At the transition-state theory on r2SCAN+rVV10 level, the reaction Hf(NMe2)4 → C8H23HfN4* + H* (by C-H scission; Hf(NMe2)4 = tetrakis(dimethylamido)hafnium) at a full inhibitor layer of (dimethylamino)trimethylsilane (bound by SiMe3(NMe2) → SiC5H14N* + H*; 2.7 per nm²), less one molecule per cell, on clean CoSi2(111) terminated by a Si-Co-Si trilayer (A = 1.10 nm², P = 10 Pa) (remark: not checked against measurements; assumes that the H is carried off; with estimated vibrations) shows a log10 of the site-normalised net rate (s⁻¹) at 150 °C, parallel reactions not considered of -12.9, a log10 of the site-normalised net rate (s⁻¹) at 250 °C, parallel reactions not considered of -12.1 and a log10 of the site-normalised net rate (s⁻¹) at 350 °C, parallel reactions not considered of -11.6.

At the transition-state theory on optB88-vdW//r2SCAN+rVV10 level, the reaction Ru(C6H6)(chd·H)* + H2 → Ru(chd·H)(H2)* + C6H6 (with the co-reactant's H-H bond parted) on amorphous WO3 with 4.1 OH per nm² (a model of tungsten's native oxide), carrying the product of O-H* + Ru(C6H6)(chd) → O-Ru(C6H6)(chd·H)* (A = 1.46 nm², P = 10 Pa) (remark: not checked against measurements; a higher saddle may lie on the way; a lower path may exist; an unconfirmed saddle; one patch of a glass that a learned potential made; with estimated vibrations) shows a log10 of the site-normalised net rate (s⁻¹) at 150 °C, parallel reactions not considered of 1.1, a log10 of the site-normalised net rate (s⁻¹) at 250 °C, parallel reactions not considered of 1.7, a log10 of the site-normalised net rate (s⁻¹) at 350 °C, parallel reactions not considered of 2.2 and a log10 of the site-normalised net rate (s⁻¹) at 450 °C, parallel reactions not considered of 2.5.

According to RPBE//r2SCAN+rVV10, the reaction O-H* + Hf(OtBu)4 → O-Hf(OtBu)3* + tBuOH (Hf(OtBu)4 = tetrakis(tert-butoxo)hafnium) on TiN(111), with a full layer of O in the places of the next N, and H on one O in three (1.62 nm² cell) (remark: not checked against measurements) has a ΔE_rxn (separated reactants → separated products) of 0.29 eV.

At the r2SCAN+rVV10 level, the reaction HfCpCl3 → Hf(C5H5)Cl2* + Cl* (HfCpCl3 = trichloro(cyclopentadienyl)hafnium) at a full inhibitor layer of acetic acid (bound by AcOH → C2H3O2* + ½ H2; 6.7 per nm²) on Cu(111) (clean surface) (1.48 nm² periodic slab model) (remark: not checked against measurements; an unconfirmed saddle; the inhibitors move aside, over an unknown barrier) shows a transition-state energy relative to the separated reactants of 0.47 eV, a transition-state energy relative to the adsorbed state of 0.91 eV and a shift of the transition-state energy by the inhibitor, inhibited less uninhibited surface, each at its best site of 1.56 eV.

At the transition-state theory on HSE06-D3(BJ)//r2SCAN+rVV10 level, HfCl4 adsorbed on a full inhibitor layer of isopropanol (bound by iPrOH + OH* → C3H7O* + H2O; 5.0 per nm²) on non-crystalline HfO2 with 6.7 surface OH groups per square nanometer (1.19 nm² periodic slab model) (remark: not checked against measurements; one patch of a glass that a learned potential made; with estimated vibrations) shows a log10[k_des,mol (s⁻¹)] at 150 °C of 10.9, a log10[k_des,mol (s⁻¹)] at 250 °C of 12.0 and a log10[k_des,mol (s⁻¹)] at 350 °C of 12.7.

At the ωB97M-V//r2SCAN+rVV10 level, the reaction Si-H* + HfCp(NMe2)3 → Si-Hf(C5H5)(NMe2)2* + HNMe2 (HfCp(NMe2)3 = (cyclopentadienyl)tris(dimethylamido)hafnium) on (NH2 + H)/Si(100)-(2×1) (1 NH2 and 1 H per dimer, all NH2 on the same side of the row) (1.18 nm² periodic slab model) (remark: r2SCAN+rVV10 missed its lab check on barriers; a lower path may exist) shows a transition-state energy relative to the adsorbed state of 1.06 eV and a transition-state energy relative to the separated reactants of 0.19 eV.

At the optB88-vdW//r2SCAN+rVV10 level, bis(ethylcyclopentadienyl)ruthenium adsorbed on a full inhibitor layer of butanethiol (bound by BuSH + OH* → C4H9S* + H2O; 5.5 per nm²), less one molecule per cell, on hydroxylated (0001) face of hexagonal wurtzite ZnO with OH in bridging positions at 5.6 groups per nm² (1.44 nm² periodic slab model) (remark: not checked against measurements; the polar slab has an unscreened field) shows an adsorption energy for molecular (undissociated) adsorption, negative if favorable of -0.77 eV.

According to transition-state theory on HSE06-D3(BJ)//r2SCAN+rVV10, the reaction [C2H5O]* + MoCl5 → Cl* + [C2H5O]MoCl4 at a full inhibitor layer of ethanol (bound by EtOH + OH* → C2H5O* + H2O; 4.5 per nm²) on hydroxylated monoclinic ZrO2(-111), with 4.5 bridging OH per nm² (1.33 nm² cell, gas at 10 Pa) (remark: not checked against measurements; from a constrained structure, not a true saddle; in the adsorbed product the ligand only bridges to the surface; the top may be a constrained point on the way into the layer; with estimated vibrations) has a log10 of the site-normalised net rate (s⁻¹) at 250 °C, parallel reactions not considered of 3.9, a log10 of the site-normalised net rate (s⁻¹) at 400 °C, parallel reactions not considered of 3.1 and a log10 of the site-normalised net rate (s⁻¹) at 550 °C, parallel reactions not considered of 2.5.

At the transition-state theory on optB88-vdW//r2SCAN+rVV10 level, the reaction Hf(NMe2)4 → C8H23HfN4* + H* (by C-H scission; Hf(NMe2)4 = tetrakis(dimethylamido)hafnium) at a full inhibitor layer of hexanethiol (bound by HexSH → C6H13S* + ½ H2; 6.1 per nm²) on bare W(110) (1.48 nm² cell, gas at 10 Pa) (remark: not checked against measurements; from a constrained structure, not a true saddle; the inhibitors move aside, over an unknown barrier; with estimated vibrations) shows a log10 of the forward rate constant from the adsorbed state (s⁻¹) at 250 °C of -99.3.

According to rev-vdW-DF2//r2SCAN+rVV10, the reaction Ru(tmm)(CO)3 → Ru(tmm)(CO)2* + CO (Ru(tmm)(CO)3 = tricarbonyl(trimethylenemethane)ruthenium) at a full inhibitor layer of pinacolborane (bound by HBpin + H* → BC6H12O2* + H2; 1.7 per nm²) on amorphous Si3N4 with 4.3 NH2 and 4.3 NH per nm² (1.16 nm² cell) (remark: not checked against measurements; from a constrained structure, not a true saddle; its edge-sharing tetrahedra may be unusually reactive; one patch of a glass that a learned potential made; the constraint may raise the top; the slab has a lower form) has a transition-state energy relative to the separated reactants of 2.68 eV, a transition-state energy relative to the adsorbed state of 3.15 eV and a shift of the transition-state energy by the inhibitor, inhibited less uninhibited surface, each at its best site of 1.69 eV.

At the transition-state theory on r2SCAN+rVV10 level, H2 adsorbed on AlN(0001), with NH2 on three in four of the top Al atoms and NH3 on the rest, carrying the product of N-H* + Ru(acac)2(CO)2 → N-Ru(acac)(CO)2* + Hacac (A = 1.00 nm², P = 10 Pa) (remark: not checked against measurements; the polar slab has an unscreened field; the precursor's own reaction is doubtful) shows a log10 of the equilibrium fractional coverage by the intact molecule at 250 °C, ignoring reactions of -8.0.

According to transition-state theory on r2SCAN+rVV10, the reaction O-[C6H15Si]* + Ru(EtCp)2 → O-Ru(EtCp)* + [C6H15Si]EtCp (Ru(EtCp)2 = bis(ethylcyclopentadienyl)ruthenium) at a full inhibitor layer of (tert-butyl)(dimethylamino)dimethylsilane (bound by SiMe2(tBu)(NMe2) + H* → SiC6H15* + C2H7N; 2.1 per nm²) on amorphous SiO2 with 4.1 OH per nm² (1.45 nm² cell, gas at 10 Pa) (remark: not checked against measurements; from a constrained structure, not a true saddle; one patch of a glass that a learned potential made; the final products' energy is unknown; the slab has a lower form; with estimated vibrations) has a log10 of the site-normalised net rate (s⁻¹) at 150 °C, parallel reactions not considered of -68.1, a log10 of the site-normalised net rate (s⁻¹) at 250 °C, parallel reactions not considered of -55.7 and a log10 of the site-normalised net rate (s⁻¹) at 350 °C, parallel reactions not considered of -47.3.

At the transition-state theory on rev-vdW-DF2//r2SCAN+rVV10 level, bis(ethylcyclopentadienyl)ruthenium adsorbed on hydrogen-passivated Si0.5Ge0.5(100)-(2×1) surface with a single H on every dimer atom (A = 1.22 nm², P = 10 Pa) (remark: not checked against measurements; one random arrangement of the alloy) shows a log10 of the equilibrium fractional coverage by the intact molecule at 250 °C, ignoring reactions of -8.1.

At the optB88-vdW//r2SCAN+rVV10 level, the reaction O-H* + Ru(cymene)(chd) → O-Ru(cymene)(chd·H)* (Ru(cymene)(chd) = (1,3-cyclohexadiene)(p-cymene)ruthenium) on amorphous MoO3 with 4.1 OH per nm² (a model of molybdenum's native oxide) (1.46 nm² cell) (remark: r2SCAN+rVV10 missed its lab check on barriers; a lower path may exist; from a constrained structure, not a true saddle; one patch of a glass that a learned potential made) shows a transition-state energy relative to the adsorbed state of 1.23 eV and a transition-state energy relative to the separated reactants of -0.90 eV.

According to transition-state theory on optB88-vdW//r2SCAN+rVV10, the reaction Hf(OiPr)4 → C12H27HfO4* + H* (by C-H scission, on the surface's metal atoms; Hf(OiPr)4 = tetraisopropoxohafnium) on bare cubic TaN(100), distorted (1.54 nm² cell, gas at 10 Pa) (remark: r2SCAN+rVV10 missed its lab check on sticking probabilities; a structure isn't fully relaxed; its electronic state is in doubt; the ideal slab's distortion is peculiar to this cell) has a log10 of the site-normalised net rate (s⁻¹) at 150 °C, parallel reactions not considered of -0.2, a log10 of the site-normalised net rate (s⁻¹) at 250 °C, parallel reactions not considered of 2.2, a log10 of the site-normalised net rate (s⁻¹) at 350 °C, parallel reactions not considered of 3.6 and a log10 of the site-normalised net rate (s⁻¹) at 450 °C, parallel reactions not considered of 3.9.

At the transition-state theory on r2SCAN+rVV10 level, MoCl5 adsorbed on a full inhibitor layer of benzenethiol (bound by PhSH → C6H5S* + ½ H2; 2.0 per nm²) on bare Mo(110) (1.54 nm² cell, gas at 10 Pa) (remark: not checked against measurements; with estimated vibrations) shows a log10 of the equilibrium fractional coverage by the intact molecule at 400 °C, ignoring reactions of 0.0.